Simulation summary

InGaO3(10-10) (P63/mmc) on CdS(10-10) (P63mc)
functional: r²SCAN+rVV10
work of separation: 0.71 J m⁻²
closest atomic contact across the interface: 2.27 Å
potential step due to the interface dipole: -0.40 eV

LaxBi1−xInO3 (x = 0.5)/BaxPb1−xZrO3 (x = 0.5) heterostructure, coherently strained to (001)-oriented Ba0.5Pb0.5ZrO3
functional: a dielectric-dependent hybrid with spin–orbit coupling
remark: this method failed a lab check: barrier for electrons
conduction-band edge of Ba0.5Pb0.5ZrO3 above that of La0.5Bi0.5InO3: 0.234 eV

Pna21 CdP2(100) on Fm-3m ZrO2(110)
functional: r²SCAN+rVV10 with HSE06 band edges
valence-band edge of CdP2 above that of ZrO2: 2.40 eV
conduction-band edge of CdP2 above that of ZrO2: -0.48 eV

rock salt-type NbC(001) with an Au(111) overlayer
functional: r²SCAN+rVV10
work of separation: 1.70 J m⁻²
W_adh (upper limit 2 × metal surface energy): 1.70 J m⁻²
interfacial distance: 2.68 Å